reduced-density amorphous InGaZnO4 (ρ = 5.24 g cm⁻³), O atom (of a hydroxyl; neighbours In at 2.14 Å (which has 6 O), In at 2.17 Å (5 O); H at 0.967 Å; 0.97 Å from the defect) at interstitial H (charge +1; as a hydroxyl; nearest metals In at 2.6 Å, In at 2.7 Å, Ga at 3.0 Å, Ga at 3.1 Å and Zn at 3.1 Å), broadened by 1 eV, energy scale aligned to the experimental peak of ZnO | r2SCAN with half a core hole (remark: not checked against measurements; a learned potential made the glass) | X-ray absorption cross-section σ at O K-edge peak 1 of 3: 1.14 Mb | maximum cross-section σ_max of O K-edge absorption peak 2 of 3: 1.07 Mb | σ_peak (O K-edge XAS, peak 3 of 3): 0.48 Mb